crystal; symmetry; functional; Nv at 300 K [cm⁻³]; valence-band separation Ev1 − Ev2 within the VBM spin channel [eV]; E_VBM − E_VBM(opposite spin) [eV]
UHSBr; R3m; r2SCAN+rVV10; 9.1e+20; 0.00; 1.47
C₁₁H₉CeN₂O₇; P1̄; r2SCAN+rVV10; 2.3e+21; 0.00; 2.60